DFT results

compound  symmetry  system  functional  remark  result
tetragonal Cu2MoTe4 (copper molybdenum telluride)  I-42m  element: Cu, hole: whole  r²SCAN, with a whole hole  -  first inflection of the Cu K edge with a whole hole 8992.7 eV; first peak of the Cu K edge with a whole hole 8999.2 eV; cross-section at the first peak of the Cu K edge with a whole hole 0.0321 Mb; tallest peak of the Cu K edge with a whole hole 8999.2 eV
Y5CSe4  I4/m  -  r2SCAN meta-GGA  -  volume 22.6 Å³/atom
monoclinic Rb2In3Re5O20 (rubidium indium rhenium oxide)  C2/c  -  r2SCAN meta-GGA  -  volume 18.1 Å³/atom
monoclinic Cs3TlW2S8 (cesium thallium tungsten sulfide)  Pc  (010) face, against: water  HSE06, as a correction to r²SCAN+rVV10  -  ionisation energy by HSE06 6.11 eV; electron affinity by HSE06 3.22 eV
hexagonal ordered WSe1.5S0.5  P6_3/mmc  -  r²SCAN+rVV10  -  bulk modulus 53 GPa
Pt4Si3As  P21  -  GGA-PBEsol  -  shear modulus 48 GPa; Young's modulus 131 GPa
Ge2TeSe  P63mc  -  r2SCAN meta-GGA  -  magnetic moment 0.00 μB/atom
Ga4Sn3Ta3S20  P1  (01-1) surface  r2SCAN meta-GGA  perhaps lowered by a distortion  surface energy 0.10 J/m2
LaCoSn2  Cmcm  (131) surface  r2SCAN meta-GGA  -  surface energy 0.88 J/m2
tetragonal MnAlSi (manganese aluminum silicide)  P4/nmm  (112) face  r2SCAN meta-GGA  -  work function 4.58 eV
hexagonal Fe3Pt intermetallic  P6_3/mmc  -  r2SCAN meta-GGA  -  density 11.36 g/cm³; energy above competing phases 91 meV/atom; cohesive energy 5.03 eV/atom; states at Fermi level 0.72 per eV per atom
Ba2AlNbO6  P63/mmc  (11-22) surface  r2SCAN meta-GGA  -  ionization potential 4.59 eV
orthorhombic AlAs4Cs2Mn2Zn  C222  -  r2SCAN meta-GGA  -  density 4.78 g/cm³; energy above competing phases 2 meV/atom; cohesive energy 3.07 eV/atom; states at Fermi level 0.15 per eV per atom
monoclinic Be4TiN4 (beryllium titanium nitride)  C2/c  -  r2SCAN meta-GGA  -  magnetic moment 0.00 μB/atom
rhombohedral NaLaTe2 (sodium lanthanum telluride)  R-3m  -  r²SCAN+rVV10  -  density 5.07 g/cm³; energy above competing phases -37 meV/atom; cohesive energy 4.24 eV/atom
orthorhombic AgHfIrS4 (silver hafnium iridium sulfide)  Ima2  -  r²SCAN+rVV10  -  volume 19.5 Å³/atom